Crystal  System  Theory  Remark  ΔHr at 298 K [eV]
reaction Rh(hfac)(CO)2(g) + 2 CH3CH2OH(g) → Rh(s) + 2 CH2CO(g) + 3/2 C2H2(g) + 4 CO(g) + 6 HF(g)  hfac: hexafluoroacetylacetonate  ωB97M(2) with measured sublimation enthalpies  the same calculation in ωB97M-V missed its lab check  5.74
reaction 5 Al(C2H5)3(g) + TiBr4(g) → TiAl(s) + 4 Al(C2H5)2Br(g) + 7/2 C2H4(g) + 7/2 C2H6(g)  -  CCSD(T) with measured sublimation enthalpies and rev-vdW-DF2's formation energy of the solid  -  -1.14
reaction Ni(iPr-dad)2(g) + Al(CH3)3(g) → NiAl(s) + 5 CH3CCH(g) + 4 HCN(g) + 17/2 H2(g)  iPr-dad: 1,4-diisopropyl-1,4-diazabutadiene  ωB97M-V with measured sublimation enthalpies and rev-vdW-DF2's formation energy of the solid  this method missed its lab check  14.93
Mo(s) formation from Mo(C₆H₆)₂(g) and 6 N₂H₄(g) with 12 HCN(g) and 12 H₂(g) as by-products  -  ωB97M-V with measured sublimation enthalpies  this method missed its lab check  8.27
reaction Nb(CH3)3Cl2(g) + 37/4 SiH2Cl2(g) → NbSi2(s) + 17/4 SiCl4(g) + 3 SiH3CH3(g) + 3 H2(g) + 7/2 HCl(g)  -  ωB97M-V with measured sublimation enthalpies and rev-vdW-DF2's formation energy of the solid  this method missed its lab check  -2.22
net deposition reaction TiI₄ (g) + 4⁄3 Si₃H₈ (g) -> TiSi₂ (s) + 2 SiI₂ (g) + 16⁄3 H₂ (g)  -  ωB97M(2) with measured sublimation enthalpies and rev-vdW-DF2's formation energy of the solid  the same calculation in ωB97M-V missed its lab check  1.95
reaction Co(iPr-dad)2(g) + 2 SiH3N(CH3)2(g) → CoSi2(s) + 2 HN(CH3)2(g) + 10/3 CH3CCH(g) + 2 CH3CN(g) + C2H4(g) + 19/3 H2(g) + N2(g)  iPr-dad: 1,4-diisopropyl-1,4-diazabutadiene  ωB97M-V with measured sublimation enthalpies and rev-vdW-DF2's formation energy of the solid  this method missed its lab check  7.89
the reaction 5/2 Zn(C2H5)2(g) + RuF5(g) → Ru(s) + 5/2 ZnF2(g) + 5/2 C2H4(g) + 5/2 C2H6(g)  -  CCSD(T) with measured sublimation enthalpies  -  -6.68